First-principles data

[r2SCAN] YMn2Se4 (space group Cmcm): average Bader charge of Y = 1.95 e, average Bader charge of Mn = 1.21 e, average Bader charge of Se = -1.09 e
[r2SCAN+SOC] orpiment (arsenic trisulfide): magnitude of the valence-band spin splitting = 0.00 meV, spin-splitting parameter α of the valence band = 0.00 eV Å, spin-splitting energy ΔE (CB) = 0.00 meV, conduction-band spin-splitting constant α = 0.00 eV Å